Computed values

Within LC-ωPBE-D3(BJ)/SMD//B3LYP-D4, the aqueous cleavage of the Si-H bond of Si(GeH3)(OH)2-H (a cluster model of SiGe) by HF2⁻ (3 further explicit waters, etchant at 1 mol/L, associative path) (remark: this method missed its lab check; the change with temperature is unreliable) is found to have a log10 of the per-bond transition state theory rate in s⁻¹ at 80 °C in 1 M etchant of 2.1.
the aqueous oxidation of the Ga-As bond of Ga(OH)2(H2O)-AsH2 (a cluster model of GaAs) by H2O2 (4 further explicit waters, etchant at 1 mol/L, multistep oxidation) was studied in PBE0-D3(BJ)/SMD//B3LYP-D4 (remark: this method missed its lab check; the change with temperature is unreliable; the metal has fewer neighbors than in many solids, so may react far more easily than its film; the metal may hold too few waters; ωB97M-V's barriers on metals are below measured ones), where its log10 of the per-bond transition state theory rate in s⁻¹ at 80 °C in 1 M etchant equals -0.4.
Within DLPNO-CCSD(T)/CBS//B3LYP-D4 plus ωB97M-V/SMD solvation, Si-N bond breaking in silicon nitride (modeled by the cluster Si(NH$_2$)$_3$-NH$_2$) by H2O with assistance from F⁻ in aqueous solution (plus 3 explicit H2O, etchant conc. 1 M, proceeding associatively) (remark: this method missed its lab check; the change with temperature is unreliable; ωB97M-V's Si-N barriers are far below those from measured etch rates) is found to have a log10 of the per-bond transition state theory rate in s⁻¹ at 80 °C in 1 M etchant of -3.9.
Within LC-ωPBE-D3(BJ)/SMD//B3LYP-D4, Ge–Sn bond cleavage in GeF$_3$-SnH$_3$ (a cluster model of GeSn) by HF in aqueous solution (plus 3 explicit H2O, etchant conc. 1 M, proceeding associatively) (remark: this method missed its lab check; the change with temperature is unreliable) is found to have a log10 of the per-bond transition state theory rate in s⁻¹ at 80 °C in 1 M etchant of -18.5.
Within LC-ωPBE-D3(BJ)/SMD//B3LYP-D4, the aqueous cleavage of the Ge-Ge bond of Ge(GeH3)2F-GeH3 (a cluster model of germanium) by water (3 further explicit waters, in pure water, direct path with no adduct) (remark: this method missed its lab check; the change with temperature is unreliable; a lower path may exist; ωB97M-V's barriers for Ge and SiGe are far above those from measured etch rates) is found to have a base-10 logarithm of the per-bond Eyring rate (s⁻¹) in neat water at 80 °C of -12.8 and a base-10 logarithm of the per-bond Eyring rate (s⁻¹) in neat water at 160 °C of -9.5.
the aqueous cleavage of the Si-O bond of Si(OH)-O at a corner of the prism Si6O9, on the edge between its two triangles, whose other corners bear H (a cluster model of SiO2) by OH⁻ (plus 3 explicit H2O, etchant conc. 1 M, proceeding associatively) was studied in r2SCAN-D4/SMD//B3LYP-D4 (remark: this method missed its lab check; the change with temperature is unreliable), where its log10 of the per-bond transition state theory rate in s⁻¹ at 80 °C in 1 M etchant equals 2.9.
Ge–Ge bond cleavage by water in the Ge cluster model Ge(OH)$_3$-GeH$_3$ in the aqueous phase (microsolvated by 3 additional waters, in pure water, associative channel) was studied in r2SCAN-D4/SMD//B3LYP-D4 (remark: this method missed its lab check; the change with temperature is unreliable; ωB97M-V's barriers for Ge and SiGe are far above those from measured etch rates), where its base-10 logarithm of the per-bond Eyring rate (s⁻¹) in neat water at 80 °C equals -9.8 and its base-10 logarithm of the per-bond Eyring rate (s⁻¹) in neat water at 160 °C equals -7.3.
Within ωB97M-V/C-PCM//B3LYP-D4, the Si-O bond-breaking reaction of the SiON model cluster Si(NHSiH$_3$)$_2$(OH)-OSiH$_3$ by acid hydrolysis with H$_3$O⁺ as the aqueous etchant (plus 3 explicit H2O, etchant conc. 1 M, proceeding associatively) (remark: this method missed its lab check; the change with temperature is unreliable) is found to have a log10 of the per-bond transition state theory rate in s⁻¹ at 80 °C in 1 M etchant of 1.3 and a log10 of the per-bond transition state theory rate in s⁻¹ at 160 °C in 1 M etchant of 1.3.
the aqueous Ge(OH)$_3$-Cl + F⁻ reaction (Ge–Cl scission) (plus 3 explicit H2O, etchant conc. 1 M, proceeding associatively) was studied in r2SCAN-D4/SMD//B3LYP-D4 (remark: this method missed its lab check; the change with temperature is unreliable), where its log10 of the per-bond transition state theory rate in s⁻¹ at 80 °C in 1 M etchant equals 9.0.
Within ωB97M-V/C-PCM//B3LYP-D4, Ge–Te bond cleavage in GeH$_2$(OH)-TeGeH$_3$ (a cluster model of GeTe) by HF in aqueous solution (plus 3 explicit H2O, etchant conc. 1 M, proceeding associatively) (remark: this method missed its lab check; the change with temperature is unreliable) is found to have a log10 of the per-bond transition state theory rate in s⁻¹ at 80 °C in 1 M etchant of 0.2.
Within DLPNO-CCSD(T)/CBS//B3LYP-D4 plus ωB97M-V/SMD solvation, the wet-etch step in which aqueous F⁻ breaks the Si-O bond of SiH$_3$-OSiH$_3$ (a cluster representing HSQ) (plus 3 explicit H2O, etchant conc. 1 M, proceeding associatively) (remark: this method missed its lab check; the change with temperature is unreliable; rough, as its top isn't a saddle) is found to have a log10 of the per-bond transition state theory rate in s⁻¹ at 80 °C in 1 M etchant of 1.1.
the aqueous cleavage of the Sn-O bond of Sn(OH)3-OIn(OH)2(H2O) (a cluster model of an oxide of In, Ga, Zn or Sn, such as IGZO or ITO) by H2O2 (keeping its O-O bond) (3 extra explicit H2O, [etchant] = 1 M, incoming ligand coordinates to the metal first) was studied in ωB97M-V/C-PCM//B3LYP-D4 (remark: this method missed its lab check; the change with temperature is unreliable; the metal has fewer neighbors than in many solids, so may react far more easily than its film; the metal may hold too few waters; ωB97M-V's barriers on metals are below measured ones; forms with a further bridge, which can be much lower, were left out), where its log10 of the per-bond transition state theory rate in s⁻¹ at 80 °C in 1 M etchant equals 6.6.
the cleavage of the Hf–O bond by aqueous OH⁻ in the Hf(OH)$_3$-OHf(OH)$_3$ cluster model of HfO$_2$ (no further explicit waters, etchant at 1 mol/L, hydrolysis) was studied in ωB97M-V/C-PCM//B3LYP-D4 (remark: this method missed its lab check; the change with temperature is unreliable; the metal has fewer neighbors than in many solids, so may react far more easily than its film; the metal may hold too few waters; with so few waters the separated reactants lie too high, so the etchant seems too reactive; ωB97M-V's barriers on metals are below measured ones; forms with a further bridge, which can be much lower, were left out), where its log10 of the per-bond transition state theory rate in s⁻¹ at 80 °C in 1 M etchant equals -5.4.
neutral aqueous hydrolysis of WO$_2$(OH)–OWO$_2$OH (a cluster mimicking WO$_3$) at the W–O bond (hydrolytic cleavage in neat water with 3 additional explicit waters) was studied in ωB97M-V/C-PCM//B3LYP-D4 (remark: this method missed its lab check; the change with temperature is unreliable; the metal has fewer neighbors than in many solids, so may react far more easily than its film; the metal may hold too few waters; ωB97M-V's barriers on metals are below measured ones; forms with a further bridge, which can be much lower, were left out), where its base-10 logarithm of the per-bond Eyring rate (s⁻¹) in neat water at 80 °C equals 4.5 and its base-10 logarithm of the per-bond Eyring rate (s⁻¹) in neat water at 160 °C equals 5.8.
the splitting of the silicon–hydrogen bond of SiH$_2$(GeH$_3$)–H (a cluster mimicking SiGe) by HF dissolved in water (plus 3 explicit H2O, etchant conc. 1 M, proceeding associatively) was studied in DLPNO-CCSD(T)/CBS//B3LYP-D4 plus ωB97M-V/SMD solvation (remark: this method missed its lab check; the change with temperature is unreliable), where its log10 of the per-bond transition state theory rate in s⁻¹ at 80 °C in 1 M etchant equals -2.2.
Within ωB97M-V/C-PCM//B3LYP-D4, the aqueous cleavage of the Si-Si bond of Si(OSiH3)(SiH3)2-SiH3 (a cluster model of silicon under its native oxide) by HF (plus 3 explicit H2O, etchant conc. 1 M, proceeding associatively) (remark: this method missed its lab check; the change with temperature is unreliable) is found to have a log10 of the per-bond transition state theory rate in s⁻¹ at 80 °C in 1 M etchant of -4.8.
Within PBE0-D3(BJ)/SMD//B3LYP-D4, the aqueous reaction of the HF$_2$⁻ ion with Zr(OH)$_3$-NHZr(OH)$_3$ (a model cluster for the oxidised surface of zirconium nitride) that breaks the Zr–N bond (3 extra explicit H2O, [etchant] = 1 M, incoming ligand coordinates to the metal first) (remark: this method missed its lab check; the change with temperature is unreliable; rough, as its top isn't a saddle; the metal has fewer neighbors than in many solids, so may react far more easily than its film; the metal may hold too few waters; ωB97M-V's barriers on metals are below measured ones; forms with a further bridge, which can be much lower, were left out) is found to have a log10 of the per-bond transition state theory rate in s⁻¹ at 80 °C in 1 M etchant of 4.8.
the aqueous cleavage of the Si-N bond of Si(NH2)3-NHSi(CH3)3 (a cluster model of SiCN) by OH⁻ (3 further explicit waters, etchant at 1 mol/L, associative path) was studied in LC-ωPBE-D3(BJ)/SMD//B3LYP-D4 (remark: this method missed its lab check; the change with temperature is unreliable; ωB97M-V's Si-N barriers are far below those from measured etch rates), where its log10 of the per-bond transition state theory rate in s⁻¹ at 80 °C in 1 M etchant equals -0.4.
Within PBE0-D3(BJ)/SMD//B3LYP-D4, neutral aqueous hydrolysis of Ge(OH)$_2$F–SiH$_3$ (a cluster mimicking SiGe) at the Ge–Si bond (microsolvated by 3 additional waters, in pure water, associative channel) (remark: this method missed its lab check; the change with temperature is unreliable; ωB97M-V's barriers for Ge and SiGe are far above those from measured etch rates) is found to have a base-10 logarithm of the per-bond Eyring rate (s⁻¹) in neat water at 80 °C of -14.2 and a base-10 logarithm of the per-bond Eyring rate (s⁻¹) in neat water at 160 °C of -10.8.
Within LC-ωPBE-D3(BJ)/SMD//B3LYP-D4, HF/AcOH-induced Si–O scission in Si(OH)$_2$F-OSi(OH)$_3$ (a cluster mimicking SiO$_2$) in aqueous medium (extra explicit H2O: 3, etchant: 1 mol/L, preassociated, mechanism: associative) (remark: this method missed its lab check; the change with temperature is unreliable) is found to have a log10 of the reaction rate per bond in 1/s from the Eyring equation at 80 °C with the preassociated etchant complex at 1 M of 5.0.
neutral aqueous hydrolysis of GeH$_2$(OH)–SnH$_3$ (a cluster mimicking GeSn) at the Ge–Sn bond (3 additional explicit water molecules, pure water, direct pathway without an adduct) was studied in r2SCAN-D4/SMD//B3LYP-D4 (remark: this method missed its lab check; the change with temperature is unreliable), where its base-10 logarithm of the per-bond Eyring rate (s⁻¹) in neat water at 80 °C equals -4.4 and its base-10 logarithm of the per-bond Eyring rate (s⁻¹) in neat water at 160 °C equals -2.6.
Within LC-ωPBE-D3(BJ)/SMD//B3LYP-D4, the cleavage of the Si–O bond by aqueous OH⁻ in the Si(OH)$_2$F-OSi(OH)$_3$ cluster model of SiO$_2$ (plus 3 explicit H2O, etchant conc. 1 M, proceeding associatively) (remark: this method missed its lab check; the change with temperature is unreliable) is found to have a log10 of the per-bond transition state theory rate in s⁻¹ at 80 °C in 1 M etchant of 6.3.
the aqueous cleavage of the Si-C bond of Si(OH)3-CH2OH (a cluster model of a low-k film, as made or after a plasma) by water (microsolvated by 3 additional waters, in pure water, associative channel) was studied in DLPNO-CCSD(T)/CBS//B3LYP-D4 plus ωB97M-V/SMD solvation (remark: this method missed its lab check; the change with temperature is unreliable), where its base-10 logarithm of the per-bond Eyring rate (s⁻¹) in neat water at 80 °C equals -14.7 and its base-10 logarithm of the per-bond Eyring rate (s⁻¹) in neat water at 160 °C equals -11.3.
Within r2SCAN-D4/SMD//B3LYP-D4, the aqueous cleavage of the B-O bond of B(OH)2-OB(OH)2 (a cluster model of B2O3) by OH⁻ (3 further explicit waters, etchant at 1 mol/L, associative path) (remark: this method missed its lab check; the change with temperature is unreliable) is found to have a log10 of the per-bond transition state theory rate in s⁻¹ at 80 °C in 1 M etchant of 7.0.
hydrolysis of the Ge–O bond of GeF$_3$-OSiH$_3$ (a cluster model of SiGe oxide) in aqueous solution (microsolvated by 3 additional waters, in pure water, associative channel) was studied in PBE0-D3(BJ)/SMD//B3LYP-D4 (remark: this method missed its lab check; the change with temperature is unreliable), where its base-10 logarithm of the per-bond Eyring rate (s⁻¹) in neat water at 80 °C equals 6.0 and its base-10 logarithm of the per-bond Eyring rate (s⁻¹) in neat water at 160 °C equals 7.3.
Within ωB97M-V/C-PCM//B3LYP-D4, the Si-O bond-breaking step for hydrogen silsesquioxane (cluster model SiH$_2$(OSiH$_3$)-OSiH$_3$) reacting with H$_3$PO$_4$ in water (plus 3 explicit H2O, etchant conc. 1 M, proceeding associatively) (remark: this method missed its lab check; the change with temperature is unreliable) is found to have a log10 of the per-bond transition state theory rate in s⁻¹ at 80 °C in 1 M etchant of -0.4 and a log10 of the per-bond transition state theory rate in s⁻¹ at 160 °C in 1 M etchant of 0.1.
Within LC-ωPBE-D3(BJ)/SMD//B3LYP-D4, the aqueous cleavage of the Sc-N bond of Sc(OH)2(H2O)-NHSc(OH)2(H2O) (a cluster model of ScN) by H2O2 (keeping its O-O bond) (3 extra explicit H2O, [etchant] = 1 M, incoming ligand coordinates to the metal first) (remark: this method missed its lab check; the change with temperature is unreliable; the metal has fewer neighbors than in many solids, so may react far more easily than its film; the metal may hold too few waters; ωB97M-V's barriers on metals are below measured ones; forms with a further bridge, which can be much lower, were left out) is found to have a log10 of the per-bond transition state theory rate in s⁻¹ at 80 °C in 1 M etchant of 4.1.
Within ωB97M-V/C-PCM//B3LYP-D4, Si–Si bond oxidation by H$_2$O$_2$ in the presence of NH$_3$ in water (SiH(SiH$_3$)$_2$-SiH$_3$ cluster model of Si) (multi-step oxidation pathway, 3 extra explicit waters, 1 mol L⁻¹ pre-associated etchant) (remark: this method missed its lab check; the change with temperature is unreliable) is found to have a log10 of the reaction rate per bond in 1/s from the Eyring equation at 80 °C with the preassociated etchant complex at 1 M of -2.6.
the aqueous cleavage of the In-O bond of InF2(H2O)-OIn(OH)2(H2O) (a cluster model of In2O3) by HF with H3O⁺ (3 further explicit waters, etchant at 1 mol/L, its parts already together, a path on which the metal first binds the new group) was studied in LC-ωPBE-D3(BJ)/SMD//B3LYP-D4 (remark: this method missed its lab check; the change with temperature is unreliable; rough, as its top isn't a saddle; the metal has fewer neighbors than in many solids, so may react far more easily than its film; the metal may hold too few waters; ωB97M-V's barriers on metals are below measured ones; forms with a further bridge, which can be much lower, were left out), where its log10 of the reaction rate per bond in 1/s from the Eyring equation at 80 °C with the preassociated etchant complex at 1 M equals 3.8.
the aqueous-phase F⁻ attack that cleaves the Si–N bond of the SiN_x model cluster SiH(OH)$_2$-NHSiH$_3$ (plus 3 explicit H2O, etchant conc. 1 M, proceeding associatively) was studied in PBE0-D3(BJ)/SMD//B3LYP-D4 (remark: this method missed its lab check; the change with temperature is unreliable; ωB97M-V's Si-N barriers are far below those from measured etch rates), where its log10 of the per-bond transition state theory rate in s⁻¹ at 80 °C in 1 M etchant equals 2.4.
Within r2SCAN-D4/SMD//B3LYP-D4, the cleavage of the Ge–O bond by aqueous HF$_2$⁻ in the Ge(OH)F$_2$-OGe(OH)$_3$ cluster model of GeO$_2$ (plus 3 explicit H2O, etchant conc. 1 M, proceeding associatively) (remark: this method missed its lab check; the change with temperature is unreliable) is found to have a log10 of the per-bond transition state theory rate in s⁻¹ at 80 °C in 1 M etchant of 6.8.
the aqueous oxidation of the Si-Ge bond of Si(GeH3)(OH)2-GeH3 (a cluster model of SiGe) by peracetic acid with HF (multi-step oxidation pathway, 3 extra explicit waters, 1 mol L⁻¹ pre-associated etchant) was studied in PBE0-D3(BJ)/SMD//B3LYP-D4 (remark: this method missed its lab check; the change with temperature is unreliable; ωB97M-V's barriers for Ge and SiGe are far above those from measured etch rates), where its log10 of the reaction rate per bond in 1/s from the Eyring equation at 80 °C with the preassociated etchant complex at 1 M equals 0.8.